First-principles data

Mg$_2$SiSe$_4$ (No. 227) by optPBE-vdW -> shear modulus (Hill average) 29.54 GPa, Young's modulus (Hill average) 75.92 GPa, elastic constant C11 87.51 GPa, elastic constant C12 44.54 GPa, elastic constant C44 36.56 GPa, Poisson's ratio (Hill average) 0.285
InGaWO6 (P-31c), -0.5% uniaxial strain along [0001] by HSE06 -> lattice constant a 5.070 Å, lattice constant c 9.200 Å, density 7.532 g/cm³, mean distance to the nearest neighbour 1.952 Å, shortest distance from W to its first shell of neighbours 1.914 Å, longest distance from W to its first shell of neighbours 1.914 Å
Hf2Pd3Au4 (C2/m), +2.4% uniaxial strain along [010] by HSE06 -> calculated band gap 0.00 eV
InGaS3 (P61), +2% biaxial strain in the (0001) plane by PBEsol (remark: doubtful: two programs disagree under PBEsol) -> hole mass (harmonic mean over directions) 1.678 m_e